DFT results

crystal, symmetry, theory, optical reflectivity R at 450 nm [%], optical reflectivity R at 550 nm [%], optical reflectivity R at 633 nm [%], optical reflectivity R at 650 nm [%]
Ni3Te2, P21/m, r2SCAN, 37, 44, 55, 57